First-principles data

tetragonal MnNi₂Al₅ [I4/mmm, no. 139]; r2SCAN meta-GGA; interband contribution to ε2 at 3 eV 15; interband contribution to ε2 at 5 eV 12
monoclinic Ir₆InB₅ [C2/m, no. 12]; r2SCAN meta-GGA; interband contribution to ε2 at 0.5 eV 60; interband contribution to ε2 at 0.75 eV 32; interband contribution to ε2 at 1 eV 28; interband contribution to ε2 at 1.25 eV 26; interband contribution to ε2 at 1.5 eV 25; interband contribution to ε2 at 2 eV 21
tetragonal WMoSn [I4/mmm, no. 139]; r2SCAN meta-GGA; interband contribution to ε2 at 0.5 eV 11; interband contribution to ε2 at 0.75 eV 8.8; interband contribution to ε2 at 1 eV 15; interband contribution to ε2 at 1.25 eV 15; interband contribution to ε2 at 1.5 eV 27; interband contribution to ε2 at 2 eV 36
hexagonal HoGa₃ [P6₃/mmc, no. 194]; r2SCAN meta-GGA; interband contribution to ε2 at 3 eV 14; interband contribution to ε2 at 5 eV 7.0
tetragonal Au₆InSn [I4/mmm, no. 139]; r2SCAN meta-GGA; interband contribution to ε2 at 3 eV 9.8; interband contribution to ε2 at 5 eV 5.0
tetragonal Ta₃Sn [P4/mmm, no. 123]; r2SCAN meta-GGA; interband contribution to ε2 at 3 eV 19; interband contribution to ε2 at 5 eV 11
Pd7Sn [Fm-3m]; r2SCAN meta-GGA; interband contribution to ε2 at 0.5 eV 167; interband contribution to ε2 at 0.75 eV 74; interband contribution to ε2 at 1 eV 45; interband contribution to ε2 at 1.25 eV 41; interband contribution to ε2 at 1.5 eV 30; interband contribution to ε2 at 2 eV 19
orthorhombic PtAg₆Au₅ [Immm, no. 71]; r2SCAN meta-GGA; interband contribution to ε2 at 3 eV 7.8; interband contribution to ε2 at 5 eV 4.5